According to EAM (force field), PdCoFe2 [P4/mmm] has a compression modulus of 156 GPa.

According to GGA-PBEsol, Li4Nb3Ti [Im-3m] has a compression modulus of 87 GPa.

According to GGA-PBEsol, AlZnScO4 [R3m] has a compression modulus of 185 GPa.

At the MACE-MPA-0+D3(BJ) (machine-learned potential) level, lanthanum oxyiodide [P4/nmm] shows a compression modulus of 37 GPa.

According to PET-MAD-S 1.6 (machine-learned potential), SnMg2SiN4 [Pc] has a compression modulus of 148 GPa.

At the MACE-MPA-0 (machine-learned potential) level, Mn7VC2 [P4/mmm] shows a compression modulus of 155 GPa.

According to r²SCAN, Pd3PtS4 [Fmmm] has a compression modulus of 118 GPa.

At the PET-OMat-S (machine-learned potential) level, Ga2AlBN2P2 [Pm] shows a compression modulus of 123 GPa.

At the PET-OMat-S+D3(BJ) (machine-learned potential) level, MnTi2Ca2O8 [C2/m] shows a compression modulus of 129 GPa.

According to r²SCAN+D3(BJ), CdI2-type magnesium iodide has a compression modulus of 17 GPa.

At the rigid-ion Morse (force field) level, Sr2Ca2Al6O13 [Fmm2] shows a compression modulus of 87 GPa.

At the GGA-PBEsol level, PdPtK4 [R-3m] shows a compression modulus of 14 GPa.